Simulation summary

Task: estimate the r²SCAN result for the recoil ejection of AlF from the surface of initially clean Al(111) with 3.6 F atoms added per nm² (kick along the outward normal to the group AlF as a whole with ligands that it shared with its neighbours, which has 8 Al-Al and 1 F-Al bonds to the surface and whose Al lies 3.72 Å below the highest atom, 0.83 nm² cell at 0 K) (remark: this method missed its lab check on differences between elements' cohesive energies).
Answer: unrelaxed removal energy of neutral AlF (all atoms fixed) 3.83 eV